Crystal	Symmetry	Method	Remark	Result
Cu2BeGeS4	I-4, no. 82	HSE06	-	ρ 4.042 g/cm3; average nearest-neighbor distance ⟨dNN⟩ 2.178 angstrom; unit-cell parameter a 5.246 angstrom; c-axis lattice parameter 10.06 angstrom; average distance from the Cu site to its 4 nearest neighbors 2.315 angstrom
Ca3SbBrCl2	P4/mmm, no. 123	r²SCAN	-	bulk elastic modulus 34 GPa
ordered In0.5Ga0.5P0.25Sb0.75	R-3m, no. 166	r²SCAN	-	unit-cell parameter a 4.001 angstrom; c-axis lattice parameter 41.59 angstrom; ρ 6.611 g/cm3; average nearest-neighbor distance ⟨dNN⟩ 2.795 angstrom
Co2Y2LaB2P3	I4/mmm, no. 139	r²SCAN	doubtful: it includes the strain energy of another functional's geometry	heat of formation -0.90 eV per atom